{"compound": "aluminum arsenide", "system": "Cl substituting for As (Cl_{As}), q = +2", "method": "r2SCAN", "distance between Cl and its nearest Al neighbour [angstrom]": 2.65, "2nd to 3rd shortest Cl–Al interatomic distance [angstrom]": 2.73, "Cl–Al distance (4th nearest Al atom) [angstrom]": 2.75}